First-principles data

## Pd2GeSi (Pmc21)
rev-vdW-DF2 results
density of states within about 0.2 eV of the Fermi level: 0.244 states/eV per atom

## CdSb-type zinc monoantimonide, +2% [100] uniaxial strain
GLLB-SC results
calculated band gap: 0.18 eV
measured: unstrained ZnSb (orthorhombic, Pbca): band gap = 0.5 eV (indirect)

## ordered Hf₀.₅Zr₀.₅N (C2)
SevenNet-0 (machine-learned potential) results
lowest optical phonon at the zone centre (negative if imaginary): 58.19 cm⁻¹

## WReS3Se (P3m1), on the lattice of TiReS3Se
PBE+D3(BJ) results
calculated band gap: 0.00 eV

## pyrochlore La2Ti2O7 (Fd-3m), -1% biaxial strain in the (001) plane
MACE-MPA-0 (machine-learned potential) results
remark: without LO-TO splitting
top optical phonon: 696 cm-1

## ordered Sc₀.₆In₀.₄N (R3̄m), (0001)-plane biaxial strain: -1.2%
DFT (PBEsol) results
calculated band gap: 1.02 eV

## Tl3AsSe3 (R3m)
PET-MAD-S 1.6 (machine-learned potential) results
lowest optical phonon at the zone centre (negative if imaginary): 25.51 cm⁻¹

## titanium orthosilicate (Fmmm), P = 6 GPa
DFT (PBE) results
lattice constant b: 12.99 Å
density: 1.894 g/cm³
mean distance to the nearest neighbour: 1.667 Å